Calculated properties

Crystal & Symmetry & Method & Result \\
\hline
RbZn₂(HPO₄)(PO₄) & No. 2 & DFT (r2SCAN) & stiffness coefficient c45 0.4 GPa; stiffness coefficient c46 -2.1 GPa; stiffness coefficient c56 1.8 GPa \\
BaScO₂F & No. 123 & DFT (r2SCAN) & stiffness coefficient c11 252 GPa; stiffness coefficient c12 89.4 GPa; stiffness coefficient c13 57.7 GPa; stiffness coefficient c33 245 GPa; stiffness coefficient c44 65.7 GPa; stiffness coefficient c66 94.2 GPa \\
MnAu6Sn & C2/m & DFT (r2SCAN) & stiffness coefficient c44 31.2 GPa; stiffness coefficient c55 19.9 GPa; stiffness coefficient c66 30.5 GPa; stiffness coefficient c15 -5.5 GPa; stiffness coefficient c25 -1.8 GPa; stiffness coefficient c35 2.2 GPa \\
NaLa₂OsO₆ & No. 14 & DFT (r2SCAN) & stiffness coefficient c46 -0.8 GPa \\
Co₂Mn₃Ti(PO₄)₆ & No. 1 & r²SCAN+U & stiffness coefficient c11 231 GPa; stiffness coefficient c12 106 GPa; stiffness coefficient c13 97.4 GPa; stiffness coefficient c22 244 GPa; stiffness coefficient c23 98.0 GPa; stiffness coefficient c33 192 GPa \\
Mg2TiTaN4 & P2/m & DFT (r2SCAN) & stiffness coefficient c44 134 GPa; stiffness coefficient c55 133 GPa; stiffness coefficient c66 198 GPa; stiffness coefficient c15 10.1 GPa; stiffness coefficient c25 -10.7 GPa; stiffness coefficient c35 -1.3 GPa \\
Sr₂Mg₂Pd & No. 15 & DFT (r2SCAN) & stiffness coefficient c44 16.2 GPa; stiffness coefficient c55 14.7 GPa; stiffness coefficient c66 7.4 GPa; stiffness coefficient c15 -6.1 GPa; stiffness coefficient c25 3.0 GPa; stiffness coefficient c35 -1.6 GPa \\
ZrCl₂ & No. 2 & r²SCAN+rVV10 & stiffness coefficient c44 18.6 GPa; stiffness coefficient c55 22.0 GPa; stiffness coefficient c66 20.7 GPa; stiffness coefficient c14 -1.2 GPa; stiffness coefficient c15 -1.4 GPa; stiffness coefficient c16 -1.2 GPa \\